Simulation summary

Calculations on trigonal hafnium indium aluminum carbide Hf4InAlC2 (P-3m1) with r2SCAN yield a K0 of 141 GPa.

With r2SCAN, we obtain for K2ZnP2O7 (P42/mnm) a B/G ratio of 1.83, a longitudinal elastic wave velocity (vl) of 5.47 km s⁻¹, a vt of 3.08 km s⁻¹, an average sound velocity of 3.42 km s⁻¹, a ΘD of 417 K and a glass limit of κ_lat of 1.1 W/m·K.

Calculations on monoclinic gadolinium plutonium bromide GdPuBr6 (C2) with r2SCAN+rVV10 yield a spacing between the uppermost valence band and the next one of like spin of 0.15 eV and a separation of the valence-band edges of the two spin channels of 1.58 eV.

With r2SCAN, we obtain for orthorhombic intermetallic Cu3ZnAl2 (Imma) a volume of 12.7 Å³ per atom.

With r2SCAN, we obtain for orthorhombic rubidium cadmium fluoride RbCd2F5 (Immm) a number of electrons in occupied 4p states per Rb atom of 6.0, an occupied Rb 4p band center relative to the valence band maximum of -7.43 eV, a number of electrons in occupied 4d states per Cd atom of 10, an occupied Cd 4d band center relative to the valence band maximum of -4.80 eV, a number of electrons in occupied 2p states per F atom of 5.8 and an occupied F 2p band center relative to the valence band maximum of -1.49 eV.

Calculations on orthorhombic CuBSe2 (Pna21) with r2SCAN yield an average Bader charge of Cu of 0.41 e, an average Bader charge of B of 0.78 e and an average Bader charge of Se of -0.59 e.

Calculations on hexagonal niobium vanadium silicide Nb3V2Si3 (P63/mcm) with r2SCAN yield a DOS at EF of 0.69 per eV per atom.

With r2SCAN, we obtain for Heusler ScPd2In (Fm-3m) a DOS at EF of 0.48 per eV per atom.